formula  space group  case  method  remark  result
Sr-Mg-Pd compound SrMgPd6  P4/mmm  -  PET-MAD-S 1.6 (machine-learned potential)  without LO-TO splitting  highest optical phonon frequency at Γ 260 cm^-1
Hf-Pt-Al compound HfPt5Al  P4/mmm  -  rSCAN  -  mean density of states in a window of roughly ±0.2 eV centred on EF 0.286 states/eV per atom
MgYScHfO6  R3  biaxial ε∥ = -1.2%, (0001) plane  r²SCAN  without LO-TO splitting  highest optical phonon frequency at Γ 687 cm^-1
PbGeTe4  I422  -  PBEsol  doubtful: the cell and its end members may not have kept one structure  enthalpy of mixing ΔH_mix from the I4/mcm end members PbTe2 and GeTe2 33.96 meV per atom
magnesium mercury oxide (Mg6HgO7)  Immm  -  PBEsol  -  CBM effective mass 0.39 m0
titanium tantalum carbide (Ti2TaC3)  P-3m1  -  rev-vdW-DF2  -  mean atomic volume 10 Å³/atom
Ti-Ni-Ru compound TiNiRu5  P4/mmm  -  PET-OMat-S (machine-learned potential)  -  shear modulus (VRH average) 50.53 GPa; Hill Young's modulus EH 140.8 GPa; stiffness matrix element C11 273.4 GPa; stiffness matrix element C12 217.8 GPa; stiffness matrix element C13 198.1 GPa; stiffness matrix element C33 230.4 GPa
Ba2Cd2Au4ZnCu  C222  -  OFR2  doubtful: it includes the strain energy of another functional's geometry  ΔEf -0.4 eV per atom